Simulation summary

| Formula | Symmetry | Method | Result | experiment |
|---|---|---|---|---|
| RaLaF5 | C2/c | r²SCAN | electron occupation of the 5d subshell per lanthanum atom 0.9; lanthanum 5d band centre (filled states only, valence band top at zero) -1.67 eV; electron occupation of the 4f subshell per lanthanum atom 0.2; lanthanum 4f band centre (filled states only, valence band top at zero) -0.91 eV; electron occupation of the 2p subshell per fluorine atom 5.7; fluorine 2p band centre (filled states only, valence band top at zero) -0.90 eV | - |
| Ca4Ta6O19 | I23 | r²SCAN | B/G 3.10; compressional wave velocity 4.76 km/s; v_t 2.26 km/s; v_m 2.54 km/s; Debye temperature (Θ_D) 316 K; κ_min 0.90 W/m-K | - |
| Sr2ZnHfS5 | Cmc21 | HSE | theoretical VBM–CBM gap 1.92 eV | - |
| Sr6AuZn | I4/mmm | r²SCAN | electron occupation of the 5d subshell per gold atom 9.9; centroid of the occupied Au 5d PDOS (E_F = 0) -4.39 eV; electron occupation of the 3d subshell per zinc atom 10; centroid of the occupied Zn 3d PDOS (E_F = 0) -7.25 eV | - |
| Zr6P2N | C2/m | r²SCAN | ε_2 at 0.5 eV excluding the intraband (Drude) term 61; ε_2 at 0.75 eV excluding the intraband (Drude) term 38; ε_2 at 1 eV excluding the intraband (Drude) term 26; ε_2 at 1.25 eV excluding the intraband (Drude) term 25; ε_2 at 1.5 eV excluding the intraband (Drude) term 22; ε_2 at 2 eV excluding the intraband (Drude) term 21 | - |
| La2MnNi2 | Immm | r²SCAN | ħω_p 2.45 eV; r.m.s. Fermi speed 2.50 ×10⁵ m/s; interconnect figure of merit ρλ 22.4 ×10⁻¹⁶ Ω m²; min. plasma freq. 2.04 eV; max. plasma freq. 2.99 eV; electrical resistivity times electron mean free path (ρ·λ) for transport along the best axis 15.5 ×10⁻¹⁶ Ω m² | - |
| KSrBiCl6 | P-31c | r2SCAN+rVV10 | ⟨q_Bader⟩(K) 0.88 e; ⟨q_Bader⟩(Sr) 1.63 e; ⟨q_Bader⟩(Bi) 1.77 e; ⟨q_Bader⟩(Cl) -0.71 e | - |
| KMgP3O9 | P-6c2 | HSE | theoretical VBM–CBM gap 7.01 eV | - |
| LiAgC2 | P-6m2 | r²SCAN | dE_g/dP -148 meV/GPa; theoretical band gap volume deformation potential 4.07 eV; incompressibility K 27.5 GPa | - |
| Ta2CoNiIr2Zn2 | P-4m2 | r²SCAN | electron occupation of the 5d subshell per iridium atom 8.1; centroid of the occupied Ir 5d PDOS (E_F = 0) -3.69 eV; electron occupation of the 3d subshell per zinc atom 9.9; centroid of the occupied Zn 3d PDOS (E_F = 0) -7.51 eV | - |
| CuRhAsO6 | P-31c | HSE | theoretical min. direct gap 0.44 eV | - |
| Cu7Zn3 | C2/m | r²SCAN | ħω_p 8.79 eV; r.m.s. Fermi speed 11.4 ×10⁵ m/s; interconnect figure of merit ρλ 7.40 ×10⁻¹⁶ Ω m²; min. plasma freq. 8.61 eV; max. plasma freq. 8.97 eV; electrical resistivity times electron mean free path (ρ·λ) for transport along the best axis 7.20 ×10⁻¹⁶ Ω m² | - |
| La3Mn2C6 | P63/m | r²SCAN | electron occupation of the 5d subshell per lanthanum atom 1.9; centroid of the occupied La 5d PDOS (E_F = 0) -3.23 eV; electron occupation of the 4f subshell per lanthanum atom 0.2; centroid of the occupied La 4f PDOS (E_F = 0) -2.18 eV; electron occupation of the 3d subshell per manganese atom 5.6; centroid of the occupied Mn 3d PDOS (E_F = 0) -2.68 eV | - |
| ZnMo2O7 | P21 | r2SCAN + spin-orbit coupling | spin splitting of the valence band 0.00 meV; magnitude of the conduction-band spin splitting 18 meV; spin-splitting strength α in the conduction band 0.12 eV Å | - |
| GdCo9Si2 | I41/amd | r²SCAN | magnetic moment 0.46 μB/atom | saturation moment per atom 0.15 μB |
| TiTaGaC | P-6m2 | r²SCAN | density of states at the Fermi level with spin-orbit coupling 0.30 per eV per atom | - |
| CaZrIr2Al | I-4m2 | r²SCAN | main component V_zz of the EFG tensor at Ca 2.68 ×10²¹ V/m²; asymmetry parameter of the electric field gradient at Ca 0.00; absolute value of the nuclear quadrupole coupling constant of calcium 2.64 MHz; highest NQR transition frequency for Ca 0.567 MHz; main component V_zz of the EFG tensor at Zr 5.38 ×10²¹ V/m²; asymmetry parameter of the electric field gradient at Zr 0.00 | - |
| K3Ce3HfS8 | R-3m | r2SCAN+rVV10 | m_e* 0.84 m₀ | - |
| Sc7Ni2S2 | Imm2 | r²SCAN | main component V_zz of the EFG tensor at Ni 5.31 ×10²¹ V/m²; asymmetry parameter of the electric field gradient at Ni 0.70; absolute value of the nuclear quadrupole coupling constant of nickel 20.8 MHz; highest NQR transition frequency for Ni 11.2 MHz | - |
| LaNiAl9 | P63/mmc | r²SCAN | ε_2 at 3 eV excluding the intraband (Drude) term 18; ε_2 at 5 eV excluding the intraband (Drude) term 5.3 | - |
| SrSe2 | I4/mcm | r2SCAN+rVV10 shifted to the HSE06 gap | refractive index at 589 nm (E ⊥ c) 2.85; refractive index at 589 nm for light polarized along c 2.29 | - |
| CsTl2CuCl5 | I4/mcm | r2SCAN+rVV10 | abs(m_spin) on Cu (SOC) 0.51 μ_B | - |
| C11H13CrNO5S | P-1 | r2SCAN+rVV10 | effective electron mass at 8° to the [1−10] direction 3.3 m₀; effective electron mass at 8° to the [101] direction 29 m₀; effective electron mass at 26° to the [11−1] direction 41 m₀ | - |
| Cr2GeO4F2 | Pnma | r2SCAN+U | C11 224 GPa; C12 75.0 GPa; C13 98.7 GPa; C22 208 GPa; C23 74.2 GPa; C33 181 GPa | - |
| Zn4Al | I4/m | r²SCAN | ⟨q_Bader⟩(Zn) -0.18 e; ⟨q_Bader⟩(Al) 0.72 e | - |
| C3H2Cl3N3 | P21/c | r2SCAN+rVV10 shifted to the HSE06 gap | refractive index extrapolated to infinite wavelength 1.78; electronic dielectric constant 3.18; refractive index n (λ = 589 nm) 1.82; long-wavelength refractive-index anisotropy 0.240; birefringence at 589 nm 0.274; Abbe number 29 | - |
| La6RuRhIr2 | R3 | r²SCAN | average atomic basin volume of lanthanum from Bader analysis 27.3 Å3; average atomic basin volume of ruthenium from Bader analysis 31.6 Å3; average atomic basin volume of rhodium from Bader analysis 31.8 Å3; average atomic basin volume of iridium from Bader analysis 33.8 Å3 | - |
| HfZr6Al | P4/mmm | r²SCAN | ρλ along the worst axis 19.7 ×10⁻¹⁶ Ω m² | - |
| BiSnO2F | P21/m | r2SCAN + spin-orbit coupling | spin splitting of the valence band 0.00 meV; linear spin-splitting coefficient for holes 0.00 eV Å; magnitude of the conduction-band spin splitting 0.00 meV; spin-splitting strength α in the conduction band 0.00 eV Å | - |
| Pd3AuTe6 | R3 | r2SCAN+rVV10 | E_f -0.21 eV/atom | - |
| SrLa2Pd4Ge4 | Immm | r²SCAN | average atomic basin volume of strontium from Bader analysis 18.6 Å3; average atomic basin volume of lanthanum from Bader analysis 22.3 Å3; average atomic basin volume of palladium from Bader analysis 22.2 Å3; average atomic basin volume of germanium from Bader analysis 21.4 Å3 | - |
| Fe6Co5Ir | Immm | r²SCAN | E_f -0.21 eV/atom | - |